| compound | space group | theory | remark | energy of mixing from Bi2O2Te and Bi2O2S in the I4/mmm structure [meV/atom] |
|---|---|---|---|---|
| Bi₄O₄TeS | Cmmm, No. 65 | r2SCAN | doubtful: the cell and its end members may not have kept one structure | 20.54 |